First-principles data

[r2SCAN+SOC] BiInO3 in Pnma, no. 62, holes: Seebeck coefficient at 900 K (doping 1e+18 per cm³) = 820 μV/K, Seebeck coefficient at 900 K (doping 1e+19 per cm³) = 622 μV/K, Seebeck coefficient at 900 K (doping 1e+20 per cm³) = 424 μV/K, Seebeck coefficient at 900 K (doping 1e+21 per cm³) = 227 μV/K
[r2SCAN+SOC] WC-type NNb, holes (remark: The undoped crystal's own electrons and holes change the coefficient by 10 μV/K or more up to 10²⁰ per cm³ at 300 K, up to 10²¹ at 600 K and up to 10²¹ at 900 K, and the second set's often at heavier doping and lower temperature too. Those values hang on the overlap, and on giving electrons and holes the same relaxation time. r2SCAN can close a real gap. HSE06 gives these bands no gap): Seebeck coefficient at 900 K (doping 1e+18 per cm³) = 61 μV/K, Seebeck coefficient at 900 K (doping 1e+19 per cm³) = 61 μV/K, Seebeck coefficient at 900 K (doping 1e+20 per cm³) = 67 μV/K, Seebeck coefficient at 900 K (doping 1e+21 per cm³) = 93 μV/K